DFT results

BiPd (P21/c) by DFT-PBE → shortest Pd–X distance (X any atom) 2.885 Å